Calculated properties

| Formula | Case | Theory | Remark | Result |
|---|---|---|---|---|
| InGaZnO4 (amorphous, low density, 5.24 g/cm³) | Ga atom (bonded to 4 O at 1.80 to 1.89 Å), defect-free, quenched sample 5 | r²SCAN | such values missed their lab check; a learned potential made the glass | quadrupole coupling C_Q of ⁷¹Ga -14.7 MHz; field-gradient asymmetry η 0.69 |
| a-In–Ga–Zn–O with cation ratio In:Ga:Zn = 1:3:2 | Ga atom (with a share of the trapped electrons; neighbours O at 1.85, 1.89 and 1.92 Å; nearest metal Ga at 2.51 Å; 1.54 Å from the defect) at an O vacancy (charge 0; the missing O was bonded to 1 In and 2 Ga; nearest metals Ga at 1.5 Å, Ga at 1.6 Å, In at 2.7 Å, Zn at 3.3 Å and In at 3.5 Å) | r²SCAN | such values missed their lab check; a learned potential made the glass | quadrupole coupling C_Q of ⁷¹Ga 23.0 MHz; field-gradient asymmetry η 0.76 |
| a-In–Ga–Zn–O with cation ratio In:Ga:Zn = 1:2:1 | Ga atom (bonded to 4 O; 3.74 Å from the defect) at interstitial H (charge -1; as H on metal; nearest metals Zn at 1.6 Å, Ga at 1.8 Å, In at 3.1 Å, Ga at 3.2 Å and Ga at 3.2 Å) | r²SCAN | such values missed their lab check; a learned potential made the glass; usually not the lowest form at this charge | quadrupole coupling C_Q of ⁷¹Ga -17.7 MHz; field-gradient asymmetry η 0.65 |
| a-In–Ga–Zn–O with cation ratio In:Ga:Zn = 2:1:2 | Ga atom (bonded to 4 O; 3.80 Å from the defect) at an O vacancy (charge 0; the missing O was bonded to 2 In, 1 Ga and 1 Zn; nearest metals Zn at 1.5 Å, In at 1.9 Å, Ga at 2.5 Å, In at 2.6 Å and Zn at 3.1 Å) | LAK on r²SCAN geometries | such values missed their lab check; a learned potential made the glass | quadrupole coupling C_Q of ⁷¹Ga -15.3 MHz |
| amorphous Ga2O3 | Ga atom (bonded to 4 O; 3.43 Å from the defect) (the higher in coupling of 2 such) at an O vacancy holding one H (charge -1; as H on metal; the missing O was bonded to 4 Ga; nearest metals Ga at 1.2 Å, Ga at 1.5 Å, Ga at 3.2 Å, Ga at 3.4 Å and Ga at 3.4 Å) | HSE06 on r²SCAN geometries | such values missed their lab check; a learned potential made the glass; metals trap two of the electrons, and in HSE06 such forms are almost never as stable as charge +1 | quadrupole coupling C_Q of ⁷¹Ga 10.0 MHz |
| a-In–Ga–Zn–O with cation ratio In:Ga:Zn = 1:1:2 | Ga atom (bonded to 5 O; 3.73 Å from the defect) at interstitial H (charge +1; as a hydroxyl; nearest metals Zn at 2.2 Å, Zn at 2.5 Å, Zn at 2.5 Å, In at 2.7 Å and Zn at 3.1 Å) | LAK on r²SCAN geometries | such values missed their lab check; a learned potential made the glass; the sign means little, as η is near 1 | quadrupole coupling C_Q of ⁷¹Ga -18.7 MHz |
| a-In–Ga–Zn–O with cation ratio In:Ga:Zn = 4:2:3 | Ga atom (bonded to 5 O; to 4 O without the defect; 2.49 Å from the defect) at interstitial H (charge -1; as a hydroxyl; nearest metals Ga at 2.2 Å, Zn at 2.2 Å, Ga at 2.5 Å, Zn at 2.6 Å and In at 3.1 Å) | LAK on r²SCAN geometries | such values missed their lab check; a learned potential made the glass; metals trap two of the electrons, and in HSE06 such forms are almost never as stable as charge +1; includes a lasting rearrangement of the glass | quadrupole coupling C_Q of ⁷¹Ga -7.7 MHz |